Simulation summary

Task: estimate the DFT-PBEsol result for BaZn2Ga6 (P4/mmm) (remark: doubtful).
Answer: electronic density of states near the Fermi level (within about 0.4 eV) 0.340 states/eV per atom

Q: What does DFT-PBEsol give for a Pb dopant on a Ta site in ordered Ta0.5Nb0.5Ru2Co (Pmm2) (1 out of 4)?
A: The electronic density of states near the Fermi level (within about 0.4 eV) is 1.157 states/eV per atom.

Task: estimate the r2SCAN-L result for a neutral Ge vacancy in LaGeI (P-3m1) (24-atom cell) (remark: doubtful).
Answer: electronic density of states near the Fermi level (within about 0.4 eV) 0.337 states/eV per atom

Q: What does DFT-PBEsol give for a neutral Zn-site vacancy (5-fold site) in Sr2PtZn3Ge4 (P-4m2) (supercell of 30 atoms)?
A: The electronic density of states near the Fermi level (within about 0.4 eV) is 0.382 states/eV per atom.

Task: estimate the DFT (r2SCAN) result for Fe2Mo (P63/mmc).
Answer: electronic density of states near the Fermi level (within about 0.4 eV) 0.800 states/eV per atom, spin polarization near the Fermi level -5.97 % and largest atomic spin magnetic moment 2.730 Bohr magnetons

Q: What does DFT (r2SCAN) give for LaCr4Se8 (R-3m)?
A: The electronic density of states near the Fermi level (within about 0.4 eV) is 0.299 states/eV per atom, the spin polarization near the Fermi level is 78.01 % and the largest atomic spin magnetic moment is 3.071 Bohr magnetons.

Task: estimate the hybrid DFT (HSE06) result for neutral Au on the Pt site in Ca2PtAu (Fm-3m) (supercell of 32 atoms).
Answer: electronic density of states near the Fermi level (within about 0.4 eV) 0.404 states/eV per atom

Task: estimate the DFT (r2SCAN) result for a Pd dopant on a Pt site in V6PtIn (Pm-3) (1 out of 4).
Answer: electronic density of states near the Fermi level (within about 0.4 eV) 1.189 states/eV per atom

Q: What does r2SCAN+SOC give for a neutral Al-site vacancy (4-fold site) in BaAgAl3 (I4mm) (supercell of 25 atoms)?
A: The electronic density of states near the Fermi level (within about 0.4 eV) is 0.391 states/eV per atom.

Q: What does SOGGA give for ordered SrPd2In1.5Ga0.5 (P-4m2)?
A: The electronic density of states near the Fermi level (within about 0.4 eV) is 0.498 states/eV per atom.

Task: estimate the hybrid DFT (HSE06) result for SmRhSi3 (I4mm) (remark: doubtful: the cell isn't fully relaxed).
Answer: electronic density of states near the Fermi level (within about 0.4 eV) 0.271 states/eV per atom and spin polarization near the Fermi level -1.83 %

Q: What does hybrid DFT (HSE06) give for Al substituting for Si in SrAg2GeSi (I4mm) (1 in 5)?
A: The electronic density of states near the Fermi level (within about 0.4 eV) is 0.291 states/eV per atom.